Computed values

formula & symmetry & functional & result \\
\hline
Sn$_7$As$_6$Te & No. 148 & r2SCAN meta-GGA & K$_0$ 67 GPa \\
LiTaOF$_4$ & No. 85 & r2SCANh & magnetic moment 0.00 μB/atom \\